DFT results

Calculations on Cs2GeHgSe4 (I-42m) (-1.2% [110] uniaxial strain) with DFT (r2SCAN) yield a volume per atom of 33.1 A^3/atom.

With r²SCAN+SOC, we obtain for B2BaRh3 (P6/mmm) (under biaxial strain of -2% in the (0001) plane) a density of states within about 0.2 eV of the Fermi energy of 0.373 states/eV per atom, a strain energy of 14.40 meV atom⁻¹ and a half-trace of the in-plane stress tensor (compression negative) of -8.172 GPa.

Calculations on Mn2PdV3 (P4/mmm) with DFT (LDA) yield a density of states within about 0.4 eV of the Fermi energy of 0.809 states/eV per atom.

With DFT-PBEsol, we obtain for CaIn2SnO6 (R3) (at 6 GPa) a computed min. direct gap of 2.078 eV.